Computed values

Calculations on one impact of a neutral 6.8 eV Xe atom on clean (111) surface of platinum (incident at 45° from the normal, on a line that passes 1.84 Å from Pt at the top and 1.91 Å from Pt at the top, slab at 0 K, depths below the host's highest atom, negative above it) with r²SCAN molecular dynamics (remark: one trajectory, not a mean) yield a projectile depth position (t = 1.3 fs) of -4.31 Å, a projectile depth position (t = 24 fs) of -3.80 Å, a projectile depth position (t = 44.4 fs) of -3.33 Å, a projectile depth position (t = 64.9 fs) of -2.87 Å, a projectile depth position (t = 85.7 fs) of -2.42 Å and a projectile depth position (t = 108.1 fs) of -2.02 Å.
Calculations on one impact of a neutral 25 eV Ar atom on Si(100)-(2×1) surface with all dimers doubly occupied by H (one per dimer atom) (incident along the normal, aimed at a point 0.1 Å from the middle of the widest gap between the top atoms, on a line that passes 1.91 Å from Si 1.2 Å below the top and 0.15 Å from Si 2.5 Å below the top, slab at 0 K, at the moment of the greatest force on the projectile) with r²SCAN molecular dynamics (remark: the slab is thin for this impact; one trajectory, not a mean) yield a depth of the incident particle beneath the highest host atom (negative when above) of 1.09 Å.
Calculations on one impact of a neutral 15 eV He atom on bare W(100) (incident along the normal, on a line that passes 1.19 Å from W at the top and 1.11 Å from W 1.5 Å below the top, slab at 0 K, depths below the host's highest atom, negative above it) with r²SCAN molecular dynamics (remark: one trajectory, not a mean) yield a projectile depth position (t = 45.8 fs) of -3.78 Å.